Calculated properties

compound; system; theory; remark; largest local magnetic moment (spin contribution) [μ_B]
wolframite nickel(II) tungstate; Gd-for-W substitution (Gd_{W}), 1 out of 4; r2SCAN; not the ground state; 6.716